At the r2SCAN meta-GGA level, the Ta-Mo-Rh compound Ta₂MoRh (Fm-3m) shows a states at the Fermi level of 0.81 per eV per atom. At the r2SCAN meta-GGA level, Y2PdZn (P21/m) shows a states at the Fermi level of 0.77 per eV per atom. According to r2SCAN meta-GGA, diiron silicide (Fe₂Si) (Cmcm) has a states at the Fermi level of 0.68 per eV per atom. At the r2SCAN+rVV10 level, La₆Ge₂PS₃ (C2/m) shows a states at the Fermi level of 0.22 per eV per atom. According to r2SCAN meta-GGA, Sr₂Sc₄As₃O₂ (I4/mmm) has a states at the Fermi level of 0.39 per eV per atom. According to r2SCAN meta-GGA, CrPdPt2 (P4/mmm) has a states at the Fermi level of 1.22 per eV per atom. At the r2SCAN meta-GGA level, the Ta-W-Mo compound Ta₂WMo₈ (C2/m) shows a states at the Fermi level of 0.46 per eV per atom. At the r2SCAN meta-GGA level, the Ca-In-Ga compound CaInGa₆ (Pmm2) shows a states at the Fermi level of 0.29 per eV per atom. According to r2SCAN meta-GGA, the Mg-Pt-Ag-In compound MgPtAgIn (F-43m) has a states at the Fermi level of 0.28 per eV per atom. At the r2SCAN meta-GGA level, the Y-Co-Ru compound Y₂Co₂Ru (C2/c) shows a states at the Fermi level of 0.51 per eV per atom. At the r2SCAN meta-GGA level, ZrOsP (zirconium osmium phosphide) (Pnma) shows a states at the Fermi level of 0.53 per eV per atom. According to r2SCAN meta-GGA, Mg₂NiIr₅B₂ (magnesium nickel iridium boride) (P4/mbm) has a states at the Fermi level of 0.37 per eV per atom. At the r2SCAN+rVV10 level, Ag4ICl8 (C2/m) shows a states at the Fermi level of 0.39 per eV per atom. At the r2SCAN meta-GGA level, Ta2NbRu (P4/mmm) shows a states at the Fermi level of 0.40 per eV per atom. At the r2SCAN meta-GGA level, the Pt-Cu-Al compound Pt₄CuAl₃ (I4/mmm) shows a states at the Fermi level of 0.19 per eV per atom. At the r2SCAN meta-GGA level, Y₂Ga₂Te (yttrium gallium telluride) (R-3m) shows a states at the Fermi level of 0.16 per eV per atom.